Task: estimate the HSE06 result for indium incorporated on the silver sublattice in Zn2AgMg4Sr (R-3m) (1 of 4 replaced).
Answer: density of states within about 0.4 eV of the Fermi level 0.375 states/eV per atom

Task: estimate the HSE06 result for a neutral interstitial boron atom in Sc2NO (R-3m) (28-atom supercell).
Answer: density of states within about 0.4 eV of the Fermi level 0.174 states/eV per atom

Q: What does rVV10 give for a neutral missing tungsten atom (site 1 of 2) in MoW2TaSe8 (Cm) (24-atom supercell) (remark: doubtful: the average over energy may be far from the value at the Fermi level itself, and can even change the other way)?
A: The density of states within about 0.4 eV of the Fermi level is 0.473 states/eV per atom.

Q: What does optB88-vdW give for Ta2MoSe4Te2 (P3m1)?
A: The density of states within about 0.4 eV of the Fermi level is 0.599 states/eV per atom.

Task: estimate the PBEsol result for neutral antisite niobium on the silicon sublattice (site 1 of 3) in NbTa2Si3C6 (P3m1) (36-atom supercell).
Answer: density of states within about 0.4 eV of the Fermi level 0.202 states/eV per atom

Task: estimate the rev-vdW-DF2 result for V5S4 (I4/m).
Answer: density of states within about 0.4 eV of the Fermi level 0.654 states/eV per atom

Task: estimate the HSE06 result for Ag3Au2Mg4 (P-3m1).
Answer: density of states within about 0.4 eV of the Fermi level 0.236 states/eV per atom

Task: estimate the PBEsol result for a neutral Ba vacancy (12-fold site) in Ba3LaFe2O9 (P-3m1) (30-atom cell).
Answer: density of states within about 0.4 eV of the Fermi level 0.234 states/eV per atom, spin polarisation near the Fermi level -77.73 %, net spin moment of the cell 12 μB and largest spin moment on one atom 2.142 μB

Q: What does SCAN+rVV10 give for Sc5Si3 (P63/mcm)?
A: The density of states within about 0.4 eV of the Fermi level is 0.605 states/eV per atom.

Task: estimate the PBEsol result for a neutral Mg vacancy in MgSc2RuC (P4/mmm) (30-atom cell).
Answer: density of states within about 0.4 eV of the Fermi level 0.449 states/eV per atom

Task: estimate the rev-vdW-DF2 result for a neutral missing selenium atom (site 1 of 3) in Ti5Se8 (C2/m) (26-atom supercell).
Answer: density of states within about 0.4 eV of the Fermi level 0.827 states/eV per atom

Task: estimate the r2SCAN result for neutral interstitial silver in AgY2Mg (Fm-3m) (32-atom supercell).
Answer: density of states within about 0.4 eV of the Fermi level 0.855 states/eV per atom

Task: estimate the BLYP result for Cu6AuSn (P-6m2).
Answer: density of states within about 0.4 eV of the Fermi level 0.302 states/eV per atom

Q: What does r2SCAN give for tin incorporated on the antimony sublattice in PtPdSb2 (P-3m1) (1 of 18 replaced)?
A: The density of states within about 0.4 eV of the Fermi level is 0.482 states/eV per atom.

Task: estimate the r²SCAN+D3(BJ)-ATM result for Mg substituting for Ir (site 1 of 2) in TaIr (Pmma) (1 in 12).
Answer: density of states within about 0.4 eV of the Fermi level 0.739 states/eV per atom

Task: estimate the PBEsol result for zinc incorporated on the palladium sublattice (site 1 of 2) in InAu12Pd3 (P4/mmm) (1 of 6 replaced).
Answer: density of states within about 0.4 eV of the Fermi level 0.341 states/eV per atom

Q: What does r2SCAN give for a neutral missing molybdenum atom in FeMoV6 (P4/mmm) (32-atom supercell)?
A: The density of states within about 0.4 eV of the Fermi level is 1.090 states/eV per atom.

Q: What does rVV10 give for CrTa3Se8 (P-6m2) (remark: not the ground state)?
A: The density of states within about 0.4 eV of the Fermi level is 0.666 states/eV per atom, the spin polarisation near the Fermi level is 12.71 % and the largest spin moment on one atom is 2.286 μB.

Task: estimate the r2SCAN result for Pd2SrP4 (I4/mmm).
Answer: density of states within about 0.4 eV of the Fermi level 0.209 states/eV per atom, shear modulus (Hill average) 37.82 GPa, Young's modulus (Hill average) 100.7 GPa, elastic constant C11 184.1 GPa, elastic constant C12 42.79 GPa and elastic constant C13 72.37 GPa

Task: estimate the MS-PBEl result for a neutral Y-on-Mg antisite (site 2 of 3) in CaMg5Y4 (P4/mmm) (40-atom cell).
Answer: density of states within about 0.4 eV of the Fermi level 0.985 states/eV per atom

Task: estimate the HSE06 result for Ti substituting for Zr in ZrTa2Si2 (P4/mbm) (1 in 6).
Answer: density of states within about 0.4 eV of the Fermi level 0.227 states/eV per atom

Q: What does HSEsol give for Ag3TeS3 (P21/m)?
A: The density of states within about 0.4 eV of the Fermi level is 0.181 states/eV per atom.

Task: estimate the WC result for Al2ZnLaSi (I4mm).
Answer: density of states within about 0.4 eV of the Fermi level 0.451 states/eV per atom

Q: What does r²SCAN+rVV10 give for MnFeNi2 (P4/mmm)?
A: The density of states within about 0.4 eV of the Fermi level is 0.673 states/eV per atom and the largest spin moment on one atom is 3.565 μB.

Q: What does r2SCAN give for a neutral missing platinum atom (site 1 of 3) in Pt7Mn (I4/mmm) (32-atom supercell)?
A: The density of states within about 0.4 eV of the Fermi level is 0.976 states/eV per atom, the spin polarisation near the Fermi level is -1.02 % and the largest spin moment on one atom is 4.267 μB.

Q: What does r2SCAN give for neutral antisite niobium on the aluminum sublattice in AlMn5Nb4 (P4/mmm) (40-atom supercell)?
A: The density of states within about 0.4 eV of the Fermi level is 0.522 states/eV per atom.

Task: estimate the BEEF-vdW result for Ni6PtCoMn (Cm).
Answer: density of states within about 0.4 eV of the Fermi level 1.291 states/eV per atom, spin polarisation near the Fermi level -43.47 % and largest spin moment on one atom 3.255 μB

Q: What does r2SCAN give for a neutral missing carbon atom (site 2 of 3) in Ta2Hf3C5 (C2/m) (30-atom supercell)?
A: The density of states within about 0.4 eV of the Fermi level is 0.231 states/eV per atom.

Task: estimate the PBEsol result for gadolinium incorporated on the titanium sublattice in Ti2CaO4 (Cmcm) (1 of 12 replaced).
Answer: density of states within about 0.4 eV of the Fermi level 0.414 states/eV per atom, spin polarisation near the Fermi level -5.15 %, net spin moment of the cell 6.44 μB and largest spin moment on one atom 6.668 μB

Q: What does LDA give for Sn5Ca3GeP6 (Cm)?
A: The density of states within about 0.4 eV of the Fermi level is 0.131 states/eV per atom.

Task: estimate the HSE06 result for a neutral missing antimony atom in Au2Pd5Sb (C2/m) (32-atom supercell) (remark: doubtful: the average over energy may be far from the value at the Fermi level itself, and can even change the other way).
Answer: density of states within about 0.4 eV of the Fermi level 0.348 states/eV per atom

Q: What does r2SCAN give for RbKAuBr4 (Pmmm)?
A: The density of states within about 0.4 eV of the Fermi level is 0.313 states/eV per atom, the shear modulus (Hill average) is 6.89 GPa, the Young's modulus (Hill average) is 17.43 GPa, the energy of mixing from K2AuBr4 and Rb2AuBr4 in the P4/mmm structure is 0.615 meV/atom, the Poisson's ratio (Hill average) is 0.264 and the longitudinal speed of sound in a polycrystal is 2.257 km/s.